Crystal, Symmetry, Case, Functional, Remark, Result
neutral Ti–O bond hydrolysis in Ti(OH)3–OTi(OH)3 (TiO2 cluster model) in water, -, hydrolytic cleavage in neat water with 3 additional explicit waters, ωB97M-V/SMD//B3LYP-D4, "this method missed its lab check; the metal has fewer neighbors than in many solids, so may react far more easily than its film; the metal may hold too few waters; ωB97M-V's barriers on metals are below measured ones; forms with a further bridge, which can be much lower, were left out", activation free energy at 25 °C (largest rise from the reactants or any earlier minimum) 42.1 kJ/mol; log10(k_Eyring/s⁻¹) per bond at 25 °C in pure water 5.4
W, Im-3m, "Bi substituting for W at a ⟨100⟩ edge dislocation, b = ⟨100⟩, line direction ⟨011⟩, slip plane (011), defect spacing of 8.9 Å along the line", GGA-PBEsol, -, nearest-neighbor distance of Bi at the dislocation core 2.68 angstrom; Löwdin charge on Bi at the dislocation core -0.06 e; distance from the dislocation core center to the most stable site 1.5 angstrom; percentage excess in Voronoi volume at its preferred site in the pristine core 24.5 %
TiC, Fm-3m, "vacancy-assisted Os migration, occupying the Ti lattice site, associated with a missing Ti atom", PBEsol on r2SCAN geometries, not checked against measurements, "vacancy–solute binding energy, positive for attraction 0.59 eV"
Ni3Si, Pm-3m, Ti_Ni center, RPBE on r2SCAN geometries, not checked against measurements, "Ti impurity formation energy, referenced to bulk Ti and bulk Ni -0.12 eV"